Simulation summary

FeCo6Ge [P-6m2], Ga substituting for Co (site 1 of 2), 1 in 18 by SOGGA11 (remark: doubtful: it includes the strain energy of another functional's geometry) => energy of substitution -0.29 eV
V3Mn2Fe [P4/mmm], Cr substituting for Mn, 1 in 8 by r²SCAN (remark: doubtful) => energy of substitution 0.41 eV
Zn2SeTe [P3m1, trigonal], zinc-site gallium (next to 1 Se and 3 Te), 1 in 18 by r²SCAN (remark: doubtful) => energy of substitution 1.34 eV
Ag2CoSc6 [Amm2, orthorhombic], scandium-site zirconium (site 2 of 4), 1 in 18 by BEEF-vdW (remark: doubtful: it includes the strain energy of another functional's geometry) => energy of substitution -0.04 eV
Al7InAs8 [Pmm2, orthorhombic], indium-site lead, 1 in 4 by optB86b-vdW (remark: doubtful: it includes the strain energy of another functional's geometry) => energy of substitution 1.48 eV
altaite (lead telluride), tellurium-site sulfur, 1 in 16 by PET-OMat-S (machine-learned potential) => energy of substitution -0.13 eV
Co2Al2Si [P-3m1], Pb substituting for Al, 1 in 12 by SevenNet-l3i5 (machine-learned potential) => energy of substitution 2.11 eV
In2Al2PSb3 [P1], Si substituting for Sb (site 1 of 3), 1 in 12 by LDA => energy of substitution 1.16 eV
SrGe2O5 [P-1, triclinic], germanium-site antimony (site 1 of 3), 1 in 8 by LDA (remark: doubtful: it includes the strain energy of another functional's geometry) => energy of substitution 2.12 eV
beta-molybdenum disilicide [P6_222, hexagonal], silicon-site lead, 1 in 18 by SCAN (remark: doubtful: it includes the strain energy of another functional's geometry) => energy of substitution 3.64 eV
PdYAs [P31m, trigonal], arsenic-site germanium (next to 3 Pd and 6 Y), 1 in 9 by HSE06 (remark: doubtful: it includes the strain energy of another functional's geometry) => energy of substitution 1.03 eV
Zn2SrP2 [I4/mmm, tetragonal], zinc-site silver, 1 in 10 by PBEsol => energy of substitution 0.64 eV
Mn5Si3-type Zr5Si3, zirconium-site indium (15-fold site), 1 in 20 by optB88-vdW (remark: doubtful: it includes the strain energy of another functional's geometry) => energy of substitution 1.90 eV
Pt2ZrSe6 [P-3m1, trigonal], zirconium-site hafnium, 1 in 4 by rev-vdW-DF2 => energy of substitution 0.09 eV
LaYSeS [R3m], Sc substituting for Y, 1 in 7 by PBEsol => energy of substitution 0.51 eV
Al8Si [I4/mmm, tetragonal], aluminum-site thallium (next to 10 Al and 2 Si), 1 in 64 by LDA (remark: doubtful: it includes the strain energy of another functional's geometry) => energy of substitution 1.30 eV